Simulation summary

Au2SnBi2 (P-1), Hg substituting for Au (7-fold site), 1 in 12 by r2SCAN -> density of electronic states g(E) within roughly 0.4 eV on either side of the Fermi level 0.435 states/eV per atom
Y₃Rh₃In₂ (P6₃/mcm, No. 193) by r²SCAN+SOC -> density of electronic states g(E) within roughly 0.4 eV on either side of the Fermi level 0.613 states/eV per atom
YRu₂GeC (Cmcm, No. 63), Y-site La, 16.7% La by r2SCAN -> density of electronic states g(E) within roughly 0.4 eV on either side of the Fermi level 0.580 states/eV per atom
Co₂Ni₂Ge₃Si₅ (Cm, No. 8) by HSE06 -> density of electronic states g(E) within roughly 0.4 eV on either side of the Fermi level 0.169 states/eV per atom